Computed values

[DFT (PBE)] VTe2, sheet: mean nearest-neighbour distance = 2.724 Å, thickness between the outermost atoms = 3.506 Å, lattice parameter a = 3.612 Å, mean bond length between the Te site and its 3 nearest neighbours = 2.724 Å
[DFT (r2SCAN)] Mo4IrPt2Ag in Pmm2: cell volume per atom = 15.3 Å³/atom